Simulation summary

Crystal & Space group & Case & Theory & CBM depth below vacuum [eV] \\
\hline
Al$_{3}$GaP$_{2}$As$_{2}$ & P3m1 & (11-20) face, film thickness 9.8 Å & DFT-PBEsol & 4.0 \\